Calculated properties

Calculations on Hf2ZrO6 [Immm] with GW (G0W0@PBEsol) yield a calculated VBM–CBM gap of 5.05 eV.

Calculations on ordered Ga<sub>0.5</sub>Al<sub>0.5</sub>N [#156] with LDA yield a calculated VBM–CBM gap of 2.71 eV.

Calculations on rock-salt VC [Fm-3m] (+1% biaxial strain in the (001) plane) with LDA (VWN) yield a calculated VBM–CBM gap of 0.00 eV. In the lab, unstrained VC (NaCl type, Fm-3m) shows a band gap of 0 eV (a metal, no gap).

Calculations on In<sub>3</sub>AsSb<sub>2</sub> [#119] with AM05 yield a calculated VBM–CBM gap of 0.00 eV.